Calculated properties

Task: estimate the HSE06 at r²SCAN's lattice result for the N_{P}–V_{Ga} complex in zincblende gallium phosphide (No. 216) (charge state -1, C_3v symmetry) (remark: the cell may be too small).
Answer: mean N–Ga distance over 3 neighbors of the defect N atom in a 64-site cell with one k-point 1.904 Å